Calculated properties

tetrataenite (FeNi) / EAM (force field) / lowest zone-center optical phonon frequency (negative if imaginary) 376.8 cm-1
half-Heusler MnPdSb (F-43m), spins alternating (111) planes / AM05 (remark: doubtful: it includes the strain energy of another functional's geometry) / E − E$_{FM}$ (FM-initialized reference) 170.2 meV per Mn atom
GaHO$_{2}$, two-dimensional structure, lattice fixed to that of AuHO$_{2}$ / PET-OMAD-S (machine-learned potential) / lowest zone-center optical phonon frequency (negative if imaginary) 145.1 cm-1
NaCuH2O2 (Pm) / DFT-PBEsol / formation enthalpy -0.9 eV per atom